* a regular O atom near the interface of Al2O3 on cation-terminated In0.5Ga0.5As(001), 1.2 Å into the amorphous Al2O3 from interface 1, the upper cation-terminated (001) face of In0.5Ga0.5As against Al2O3, total charge +1, reaction: H in a bond of the channel → H on the interface's O: r²SCAN (remark: one path at one site in one model; the bonds that change differ from those named; only H's modes are counted; not checked against measurements) vibrational zero-point term in the forward activation barrier for ¹H -0.074 eV, ZPE(TS) − ZPE(initial state), D isotope -0.052 eV, ZPE correction to the reverse activation energy (H) -0.185 eV, zero-point correction to the reverse barrier with deuterium -0.131 eV, ΔE_ZPE (reaction, H) 0.111 eV, ZPE correction to the reaction energy (D) 0.079 eV